Calculated properties

| crystal | case | theory | remark | peak energy of the O K-edge absorption (5th of 5 peaks) [eV] |
|---|---|---|---|---|
| amorphous 3:1:1 indium-gallium-zinc oxide | O atom (neighbours Ga at 1.87 Å (which has 4 O), In at 2.18 Å (5 O), In at 2.26 Å (3 O), In at 2.34 Å (6 O); 2.45 Å from the defect) at an O vacancy (charge 0; the missing O was bonded to 2 In and 1 Ga; nearest metals In at 1.4 Å, Ga at 1.8 Å, In at 2.9 Å, In at 3.3 Å and Zn at 3.5 Å), broadening = 1 eV, energy calibrated to expt. ZnO peak | r2SCAN with a full core hole | such values missed their lab check; a learned potential made the glass; includes a lasting rearrangement of the glass | 546.5 |